DFT results

LAK predicts that HgZn4Te5 [I-4] (remark: doubtful: it includes the strain energy of another functional's geometry) has a formation energy of -0.5 eV per atom.